DFT results

Calculations on thermal ALD of Ru on Ru(10-15) from Ru(C2H5)Cp(CO)2, then H2O (doses: 10 Pa for 2 s then 100 Pa for 10 s, with 5 s purges) with a mean-field microkinetic model on r2SCAN+rVV10//rev-vdW-DF2 (worse than guessing on published processes) (remark: this model missed its lab check; every site acts as a step edge in the model; the precursor already loosens a ligand as it lands; the model has no sink for the precursor's carbon, so any that stays limits growth; no growth of Ru, with solid C favoured; that may be false, as this functional puts deposition too far uphill) yield a net Ru growth per cycle (100 °C) of 0.00 atoms/nm².